First-principles data

LDA predicts that C6H6N2OSe2 (P21) (constrained to the C6H6N2OS2 lattice) has a hole mass (harmonic mean over directions) of 1.913 m_e.
HSE06 predicts that SrCdS2O8 (R-3) (on the lattice of SrMgS2O8) (remark: doubtful) has a hole mass (harmonic mean over directions) of 2.768 m_e.
r2SCAN predicts that CdPb3S2Se2 (R3m) has a hole mass (harmonic mean over directions) of 0.304 m_e.
mBEEF predicts that Hg2InLiS2Se2 (P-4) ((001) biaxial strain, ε = +1%) has a hole mass (harmonic mean over directions) of 0.457 m_e.
r²SCAN+D4 predicts that C6Cl2N2S4 (P21/c) (+2.4% biaxial strain in the (001) plane) (remark: doubtful) has a hole mass (harmonic mean over directions) of 3.488 m_e.
rVV10 predicts that C10H8N2S (P-1) (at 3 GPa) (remark: doubtful: two programs disagree under rVV10) has a hole mass (harmonic mean over directions) of 2.725 m_e.
TASK predicts that GaSe2 (P1) (+1.6% uniaxial strain parallel to [100]) (remark: doubtful) has a hole mass (harmonic mean over directions) of 1.071 m_e.
HSE06+D3 gives H2O6P2Zr (P-3m1) (+1.6% biaxial strain in (0001), no Poisson relaxation) (remark: doubtful) a hole mass (harmonic mean over directions) of 1.957 m_e.
TPSS predicts that B2 strontium monotelluride (pressure: 1 GPa) has a hole mass (harmonic mean over directions) of 0.268 m_e and a median energy of the optical transitions of 4.319 eV.
PBEsol gives Ba3Cu2O5S2Sc2 (I4/mmm) ((110) biaxial strain, ε = +1%) a hole mass (harmonic mean over directions) of 1.128 m_e, an energy relative to the unstrained cell of 1.550 meV/atom and a mean in-plane stress, positive in tension of 1.709 GPa.
PBEsol gives Ga5InP6 (Pmm2) a hole mass (harmonic mean over directions) of 0.231 m_e, a shear modulus (Hill average) of 48.66 GPa, a Young's modulus (Hill average) of 121.8 GPa, a Poisson's ratio (Hill average) of 0.251 and a Vickers hardness (empirical estimate) of 7.347 GPa.
mTASK gives MgC2 (P42/mnm) (+1.5% biaxial strain in the (110) plane, other dimensions held) (remark: doubtful) a hole mass (harmonic mean over directions) of 1.367 m_e.